1. hydroxylated m-HfO2(-111) surface with 2.3 nm⁻² terminal and 2.3 nm⁻² bridging OH, reaction O-H* + AlMeCl2 → O-AlCl2* + CH4 (first ligand exchange), A_cell = 1.31 nm²: HSE06-D3(BJ)//r²SCAN+rVV10 (remark: r2SCAN+rVV10 missed its lab check on barriers; a barrierless path may exist) Ea (from the adsorbed state) 0.84 eV, relative energy of the TS (separated reactants = 0) -2.38 eV, reverse barrier from the adsorbed products 1.46 eV
2. Ge(100)-2×1 with the dangling bond of every dimer atom saturated by one Br, etch step H(g) → H (on the site's neighbour Ge), with the surface's Ge-Ge parted (the first reaction of H• near the Ge-Ge back bond of (*Ge)2(*GeBr)GeBr), A_cell = 1.28 nm²: rev-vdW-DF2//r²SCAN+rVV10 (remark: r2SCAN+rVV10 missed its lab check on barriers; a lower path may exist; another bond may react more easily; semilocal DFT tends to lower or remove radicals' barriers; the saddle may be that of another motion) energy barrier from the adsorbed reactants to the transition state 0.02 eV, relative TS energy (separated reactants = 0) -0.07 eV, activation energy of the reverse reaction 1.14 eV, overall reaction barrier, taken as the greatest climb from any state to one after it 0.02 eV
3. β-Si3N4(0001) with 6.0 F and 6.0 NH per nm², ligand transfer F* + SiCl2(CH3)2 → Cl* + SiFCl(CH3)2, which hands Cl to a top Si atom (originally bonded to 3 N and 1 F), 1.50 nm² cell: r²SCAN+rVV10 (remark: this method missed its lab check on barriers) intrinsic activation energy (relative to the adsorbed reactant) 2.21 eV, transition-state energy vs. reactants at infinite separation 1.79 eV, reverse barrier from the adsorbed products 2.14 eV, overall activation energy with desorption included, taken as the largest climb from any state to a later one 2.21 eV
4. pristine Ag(111) surface, reaction MoO2Cl2 → MoO2Cl* + Cl* (dissociative adsorption), in-plane supercell area 1.15 nm²: rev-vdW-DF2//r²SCAN+rVV10 (remark: r2SCAN+rVV10 missed its lab check on barriers; the saddle may be that of another motion) activation energy (largest minimum-to-saddle rise) 0.12 eV, Ea,rev (largest minimum-to-saddle rise) 0.09 eV
5. α-cristobalite SiO2(101) with 4.9 single silanols per nm², reaction O-TaCl2(OH)2* + H2O → O-TaCl(OH)3* + HCl (co-reactant's ligand exchange; following O-H* + TaCl5 → O-TaCl4* + HCl and then O-TaCl4* + H2O → O-TaCl3(OH)* + HCl and then O-TaCl3(OH)* + H2O → O-TaCl2(OH)2* + HCl; the grafted Ta is bonded to one O and one OH of the surface), 1.63 nm² cell: r²SCAN+rVV10 (remark: this method missed its lab check on barriers; the saddle may be that of another motion) Ea (from the adsorbed state) 0.93 eV, relative energy of the TS (separated reactants = 0) 0.06 eV, reverse barrier from the adsorbed products 0.03 eV, effective barrier with desorption included (largest climb from any state to a later one along the reaction path) 1.48 eV
6. a-Al2O3 with a surface fluorine concentration of 7.2 at./nm², etch step HBr(g) → Br (on 1 Al) + H (on 1 O), with the surface's O-Al and O-Al parted (HBr splitting its H-Br bond, starting over Al and O), A_cell = 1.11 nm²: HSE06-D3(BJ)//r²SCAN+rVV10 (remark: not checked against measurements; a lower path may exist; a surface atom is also pulled from its site; one patch of a glass that a learned potential made; the surface is metastable, as it has a lower form) energy barrier from the adsorbed reactants to the transition state 0.42 eV, relative TS energy (separated reactants = 0) -0.26 eV, activation energy of the reverse reaction 0.92 eV
7. Si(100)-2×1 with the dangling bond of every dimer atom saturated by one Cl, etch step (*Si)SiCl3 + H2O(g) → *SiH + SiCl3(OH)(g) (H2O breaking the last Si-Si back bond; once the site has reacted with 2 Cl2), A_cell = 1.18 nm²: HSE06-D3(BJ)//r²SCAN+rVV10 with a ωB97M-V cluster correction (remark: r2SCAN+rVV10 missed its lab check on barriers; includes the strain of a crowded layer; the saddle covers only part of the step; the saddle may be that of another motion) energy barrier from the adsorbed reactants to the transition state 0.65 eV, relative TS energy (separated reactants = 0) 0.55 eV, effective barrier (largest energy rise from an earlier to a later state along the pathway, including desorption) 0.65 eV
8. otherwise H-saturated 4H-SiC(11-20), reaction H(g) + CH3* → CH4(g) (abstraction by a radical) at a surface Si atom, H on an adjacent C, 1.07 nm² surface cell: HSE06-D3(BJ)//r²SCAN+rVV10 with a ωB97M-V cluster correction (remark: r2SCAN+rVV10 missed its lab check on barriers) activation barrier from the adsorbed state 1.08 eV, saddle-point energy relative to the separated reactants 1.11 eV, reverse barrier from the adsorbed products 2.03 eV, overall reaction barrier, maximum energy rise from any state to a subsequent state, including product desorption 1.11 eV
9. pristine Re(0001) surface, reaction Ti(NMe2)4 → Ti(NMe2)3* + NMe2* (dissociative adsorption), in-plane supercell area 1.05 nm²: r²SCAN+rVV10 (remark: this method missed its lab check on barriers) activation barrier from the adsorbed state 0.81 eV, saddle-point energy relative to the separated reactants -2.89 eV, reverse reaction barrier 0.25 eV, effective energy barrier (largest climb from any state to any later state on the path) 0.81 eV
10. otherwise clean GaP(110) surface, reaction C2H5* → H* + C2H4(g) (β-hydride elimination; the group's β H atom goes to a surface P atom that is bonded to its site) at two bonded surface atoms (Ga-C2H5 and bare P), in-plane supercell area 1.25 nm²: RPBE//r²SCAN+rVV10 (remark: not checked against measurements) activation energy barrier (Ea) 1.22 eV, reverse barrier from the adsorbed products 0.52 eV, overall reaction barrier, maximum energy rise from any state to a subsequent state, including product desorption 1.22 eV
11. monoclinic ZrO2(-111) hydroxylated with 2.3 terminal and 2.3 bridging OH plus 2.3 H2O per nm², etch step *Zr + *OH + HF(g) + HF(g) → *Zr-F + HF(g) + H2O(g) (HF turning OH into H2O, with a second HF as the proton's relay), A_cell = 1.33 nm²: rev-vdW-DF2//r²SCAN+rVV10 (remark: not checked against measurements; a higher saddle may lie on the way; a lower path may exist; the saddle covers only a later part of the step) activation energy relative to the start of the reaction path 0.24 eV, relative TS energy (separated reactants = 0) -1.57 eV, effective barrier (largest energy rise from an earlier to a later state along the pathway, including desorption) 1.34 eV
12. H-covered AlN(000-1), reaction InCH3(g) + H* → InH(CH3)* (insertion in a surface bond) at a surface N atom, H on three top atoms in four, 1.00 nm² cell: rev-vdW-DF2//r²SCAN+rVV10 (remark: not checked against measurements) Ea (from the adsorbed state) 1.47 eV, relative energy of the TS (separated reactants = 0) 0.39 eV, reverse barrier height 1.13 eV
13. pristine Ta(110) surface, reaction Ti(NMe2)4 → Ti(NMe2)3* + NMe2* (dissociative adsorption), in-plane supercell area 1.23 nm²: r²SCAN+rVV10 (remark: this method missed its lab check on barriers) activation barrier from the adsorbed state 0.39 eV, saddle-point energy relative to the separated reactants -3.04 eV, reverse reaction barrier 0.08 eV, effective energy barrier (largest climb from any state to any later state on the path) 0.39 eV